When a Zn atom (with a share of the trapped electrons; neighbours O at 1.92 and 1.94 Å; nearest metal Ga at 2.55 Å; 1.4 Å from the defect) at an O vacancy (charge 0; the missing O was bonded to 1 Ga and 2 Zn; nearest metals Zn at 1.4 Å, Zn at 1.6 Å, Ga at 1.6 Å, Zn at 3.5 Å and Ga at 3.6 Å) in a-InGaZnO4 at a low density of 5.24 g/cm³ is calculated with LAK ΔSCF on r2SCAN geometries (remark: not checked against measurements; a learned potential made the glass), the Zn 2p XPS binding energy shift vs. the mean over Zn atoms in the defect-free film is 0.43 eV.